Calculated properties

[r²SCAN] amorphous InGaZnO4 (cooled at 270 K/ps), O atom (bonded to 2 In and 1 Zn; 3.63 Å from the defect) at an O vacancy (charge +2; the missing O was bonded to 2 In and 1 Ga; nearest metals Ga at 1.9 Å, In at 2.4 Å, In at 2.6 Å, Ga at 3.5 Å and Ga at 3.5 Å) (remark: such values missed their lab check; a learned potential made the glass): quadrupole coupling C_Q of ¹⁷O = 5.35 MHz, field-gradient asymmetry η = 0.86
[r²SCAN] non-crystalline In–Ga–Zn oxide with [In]:[Ga]:[Zn] = 4:2:3, O atom (bonded to 1 Ga and 2 Zn; 3.32 Å from the defect) at an O vacancy (charge +2; the missing O was bonded to 1 Ga and 2 Zn; nearest metals Zn at 2.0 Å, Ga at 2.1 Å, Zn at 2.3 Å, In at 3.5 Å and Ga at 3.6 Å) (remark: such values missed their lab check; a learned potential made the glass): quadrupole coupling C_Q of ¹⁷O = 6.04 MHz, field-gradient asymmetry η = 0.33
[LAK on r²SCAN geometries] non-crystalline In–Ga–Zn oxide with [In]:[Ga]:[Zn] = 4:1:1, O atom (of a hydroxyl; neighbours Ga at 1.90 Å (which has 4 O), Zn at 2.10 Å (5 O); H at 0.977 Å; 0.98 Å from the defect) at interstitial H (charge -1; as a hydroxyl; nearest metals Ga at 2.3 Å, In at 2.4 Å, In at 2.6 Å, Zn at 2.7 Å and In at 2.7 Å) (remark: such values missed their lab check; a learned potential made the glass; metals trap two of the electrons, and in HSE06 such forms are almost never as stable as charge +1): quadrupole coupling C_Q of ¹⁷O = -6.20 MHz, field-gradient asymmetry η = 0.48
[HSE06 on r²SCAN geometries] non-crystalline In–Ga–Zn oxide with [In]:[Ga]:[Zn] = 2:1:1, O atom (neighbours Ga at 1.85 Å (which has 4 O), In at 2.14 Å (5 O), In at 2.16 Å (4 O), In at 2.62 Å (6 O); 2.67 Å from the defect) at interstitial H (charge -1; as H on metal; nearest metals In at 1.9 Å, In at 1.9 Å, In at 2.9 Å, Zn at 3.3 Å and Ga at 3.4 Å) (remark: such values missed their lab check; a learned potential made the glass; usually not the lowest form at this charge): quadrupole coupling C_Q of ¹⁷O = 4.13 MHz, field-gradient asymmetry η = 0.50
[HSE06 on r²SCAN geometries] non-crystalline In–Ga–Zn oxide with [In]:[Ga]:[Zn] = 2:3:1, O atom (bonded to 2 In and 1 Ga; 2.63 Å from the defect) at an O vacancy holding one H (charge -1; as H on metal; the missing O was bonded to 2 In, 1 Ga and 1 Zn; nearest metals In at 1.5 Å, In at 1.8 Å, In at 2.6 Å, In at 2.8 Å and Ga at 3.4 Å) (remark: such values missed their lab check; a learned potential made the glass; metals trap two of the electrons, and in HSE06 such forms are almost never as stable as charge +1): quadrupole coupling C_Q of ¹⁷O = 4.28 MHz
[HSE06 on r²SCAN geometries] amorphous In-Ga-Zn oxide (In:Ga:Zn = 1:1:2), O atom (of a hydroxyl; neighbours Ga at 1.95 Å (which has 4 O), Zn at 2.01 Å (4 O), In at 2.35 Å (5 O); H at 0.981 Å; 0.98 Å from the defect) at interstitial H (charge +1; as a hydroxyl; nearest metals Ga at 2.5 Å, Zn at 2.6 Å, Zn at 2.6 Å, Ga at 2.7 Å and In at 2.7 Å) (remark: such values missed their lab check; a learned potential made the glass): quadrupole coupling C_Q of ¹⁷O = -5.70 MHz, field-gradient asymmetry η = 0.37
[LAK on r²SCAN geometries] a-Ga-Zn-O (cation ratio Ga:Zn = 1:1), O atom (bonded to 3 Zn; 3.35 Å from the defect) at an O vacancy (charge +2; the missing O was bonded to 2 Ga and 2 Zn; nearest metals Ga at 1.8 Å, Ga at 2.4 Å, Zn at 2.5 Å, Zn at 2.8 Å and Zn at 2.8 Å) (remark: such values missed their lab check; a learned potential made the glass; includes a lasting rearrangement of the glass): quadrupole coupling C_Q of ¹⁷O = 3.29 MHz
[r²SCAN with semicore states] amorphous In-Ga-Zn oxide (In:Ga:Zn = 5:1:6), O atom (bonded to 4 In at 2.14 to 2.30 Å), defect-free, quenched sample 3 (remark: such values missed their lab check; a learned potential made the glass): quadrupole coupling C_Q of ¹⁷O = 2.95 MHz
[HSE06 on r²SCAN geometries] non-crystalline In–Ga–Zn oxide with [In]:[Ga]:[Zn] = 10:1:1, O atom (bonded to 4 In; 2.60 Å from the defect) at interstitial H (charge -1; as H on metal; nearest metals In at 1.8 Å, In at 1.8 Å, In at 3.2 Å, In at 3.3 Å and In at 3.5 Å) (remark: such values missed their lab check; a learned potential made the glass; usually not the lowest form at this charge; includes a lasting rearrangement of the glass): quadrupole coupling C_Q of ¹⁷O = 2.67 MHz
[r²SCAN] non-crystalline In–Ga–Zn oxide with [In]:[Ga]:[Zn] = 1:4:1, O atom (bonded to 2 Ga and 1 Zn at 1.82 to 1.98 Å), defect-free, melt-quenched sample 2 (remark: such values missed their lab check; a learned potential made the glass; the sign means little, as η is near 1): quadrupole coupling C_Q of ¹⁷O = 3.95 MHz, field-gradient asymmetry η = 0.92
[HSE06 on r²SCAN geometries] amorphous In2O3, O atom (bonded to 4 In; 3.38 Å from the defect) at interstitial H (charge -1; as a hydroxyl; nearest metals In at 2.6 Å, In at 2.7 Å, In at 2.7 Å, In at 2.8 Å and In at 2.9 Å) (remark: such values missed their lab check; a learned potential made the glass; it may ionize in a larger cell; metals trap two of the electrons, and in HSE06 such forms are almost never as stable as charge +1): quadrupole coupling C_Q of ¹⁷O = -1.64 MHz
[LAK on r²SCAN geometries] amorphous Ga-Zn oxide (Ga:Zn = 1:2), O atom (bonded to 2 Ga and 1 Zn; 3.63 Å from the defect) at an O vacancy (charge +2; the missing O was bonded to 2 Ga and 2 Zn; nearest metals Ga at 2.1 Å, Zn at 2.4 Å, Zn at 2.8 Å, Ga at 3.0 Å and Zn at 3.4 Å) (remark: such values missed their lab check; a learned potential made the glass; includes a lasting rearrangement of the glass): quadrupole coupling C_Q of ¹⁷O = 3.92 MHz
[HSE06 on r²SCAN geometries] amorphous In-Ga-Zn oxide (In:Ga:Zn = 3:1:1), O atom (bonded to 4 In at 2.15 to 2.55 Å), defect-free, quenched sample 1 (remark: such values missed their lab check; a learned potential made the glass): quadrupole coupling C_Q of ¹⁷O = 2.68 MHz
[HSE06 on r²SCAN geometries] a-In-Zn-O (cation ratio In:Zn = 1:1), O atom (bonded to 3 In and 1 Zn; 3.48 Å from the defect) at interstitial H (charge +1; as a hydroxyl; nearest metals Zn at 2.4 Å, Zn at 2.6 Å, In at 2.6 Å, In at 2.8 Å and In at 3.0 Å) (remark: such values missed their lab check; a learned potential made the glass): quadrupole coupling C_Q of ¹⁷O = 2.49 MHz
[r²SCAN with semicore states] non-crystalline In–Ga–Zn oxide with [In]:[Ga]:[Zn] = 3:1:2, O atom (bonded to 1 In, 1 Ga and 2 Zn at 1.87 to 2.15 Å), defect-free, melt-quenched sample 1 (remark: such values missed their lab check; a learned potential made the glass): quadrupole coupling C_Q of ¹⁷O = 2.81 MHz
[LAK on r²SCAN geometries] non-crystalline In–Ga–Zn oxide with [In]:[Ga]:[Zn] = 2:2:1, O atom (bonded to 2 In and 1 Ga; 3.55 Å from the defect) at interstitial H (charge -1; as a hydroxyl; nearest metals Zn at 2.5 Å, In at 2.6 Å, In at 2.6 Å, Zn at 2.9 Å and Ga at 3.0 Å) (remark: such values missed their lab check; a learned potential made the glass; metals trap two of the electrons, and in HSE06 such forms are almost never as stable as charge +1; includes a lasting rearrangement of the glass): quadrupole coupling C_Q of ¹⁷O = 4.49 MHz